{"formula": "In5Rh2Sc4", "sg": "P2/m", "xc": "DFT-r2SCAN", "average net Bader charge per Sc atom [e]": 1.50, "average net Bader charge per Rh atom [e]": -1.62, "average net Bader charge per In atom [e]": -0.55}
{"formula": "CoSe4Ti", "sg": "P2/m", "xc": "r²SCAN+rVV10", "Vzz at the Co nucleus [×10²¹ V/m²]": 3.11, "asymmetry parameter of the electric field gradient at Co": 0.46, "absolute value of eQV_zz/h at the cobalt nucleus [MHz]": 31.6, "highest nuclear quadrupole resonance frequency of cobalt [MHz]": 6.62, "Vzz at the Ti nucleus [×10²¹ V/m²]": -3.27, "asymmetry parameter of the electric field gradient at Ti": 0.10}
{"formula": "Ag2AuPSe4", "sg": "I-4", "xc": "r²SCAN + SOC", "r²SCAN energy gap with spin-orbit interaction [eV]": 0.22}
{"formula": "Al2Au2Sc", "sg": "I4/mmm", "xc": "DFT-r2SCAN", "Vzz at the Sc nucleus [×10²¹ V/m²]": 2.88, "asymmetry parameter of the electric field gradient at Sc": 0.00, "absolute value of eQV_zz/h at the scandium nucleus [MHz]": 15.3, "highest nuclear quadrupole resonance frequency of scandium [MHz]": 3.28, "Vzz at the Al nucleus [×10²¹ V/m²]": -0.61, "asymmetry parameter of the electric field gradient at Al": 0.00}
{"formula": "NbIr2Te6", "sg": "C2/m", "xc": "r²SCAN+rVV10", "Ir 5d projected DOS at the Fermi level (states/eV per Ir atom)": 0.39, "Nb 4d projected DOS at the Fermi level (states/eV per Nb atom)": 1.07, "Te 5s projected DOS at the Fermi level (states/eV per Te atom)": 0.021, "Te 5p projected DOS at the Fermi level (states/eV per Te atom)": 0.34}
{"formula": "IrPt2Rh5", "sg": "I4/mmm", "xc": "DFT-r2SCAN", "CIE L*": 92, "redness (a*)": -1, "CIELAB b*": 3, "C*": 3}
{"formula": "In2O8Rh3", "sg": "C2/m", "xc": "DFT-r2SCAN", "single-crystal elastic constant C44 [GPa]": 46.4, "single-crystal elastic constant C55 [GPa]": 47.4, "single-crystal elastic constant C66 [GPa]": 34.0, "single-crystal elastic constant C15 [GPa]": 2.5, "single-crystal elastic constant C25 [GPa]": -5.3, "single-crystal elastic constant C35 [GPa]": -14.9}
{"formula": "KP2S6Y", "sg": "P-1", "xc": "DFT-r2SCAN", "modulus of elasticity in shear [GPa]": 12.1, "Young modulus [GPa]": 31.3, "Poisson's coefficient ν": 0.29, "density ρ [g/cc]": 2.64, "bulk modulus of elasticity [GPa]": 23.7, "AU": 2.8}
{"formula": "NbNiSn", "sg": "F-43m", "xc": "DFT-r2SCAN", "formation energy [eV/atom]": -0.2}
{"formula": "CuLa2Mg4Pt", "sg": "Amm2", "xc": "DFT-r2SCAN", "modulus of elasticity in shear [GPa]": 28.3, "Young modulus [GPa]": 72.6, "Poisson's coefficient ν": 0.28, "density ρ [g/cc]": 5.61, "bulk modulus of elasticity [GPa]": 55.5, "AU": 0.92}
{"formula": "Cl4I2NpRb2", "sg": "I4/mmm", "xc": "r²SCAN+U", "average QTAIM atomic volume of Rb [Å3]": 32.3, "average QTAIM atomic volume of Np [Å3]": 19.0, "average QTAIM atomic volume of I [Å3]": 52.0, "average QTAIM atomic volume of Cl [Å3]": 36.7}
{"formula": "Pd14RhSb", "sg": "Amm2", "xc": "DFT-HSE06", "computed band gap [eV]": 0.0}